{"formula": "Hf2NbC", "sg": "R-3m, No. 166", "xc": "r2SCAN meta-GGA", "magnetic moment per atom [μB per atom]": 0.00}
{"formula": "LiY6Ni2", "sg": "Immm, No. 71", "xc": "DFT (PBEsol)", "magnetic moment per atom [μB per atom]": 0.00}